Crystal & System & Functional & Remark & Result \\
\hline
surface reaction H2O* + I* ⟶ HI* + OH* on the Co(0001) slab & - & RPBE//rev-vdW-DF2 & - & Ea relative to separately adsorbed reactants 1.80 eV \\
Ge-N scission by HCl at an oxidized Ge nitride surface (aqueous, cluster model Ge(OH)3-NHGe(OH)3) & 3 further explicit waters, etchant at 1 mol/L, its parts already together, associative path & LC-ωPBE-D3(BJ)/SMD//B3LYP-D4 & this method missed its lab check & free energy of the pre-reaction complex with respect to the isolated reactants at 25 °C -7.9 kJ/mol; Gibbs free energy of the first transition state (Ge-Cl bond formation) relative to the separated reactants at 25 °C 9.6 kJ/mol; Gibbs energy of the addition intermediate at 25 °C measured from the isolated reactants -16.4 kJ/mol; free energy of the second transition state (Ge–N bond breaking) relative to the isolated reactants at 25 °C 14.4 kJ/mol; G(product complex) − G(separated reactants) at 25 °C -10.8 kJ/mol \\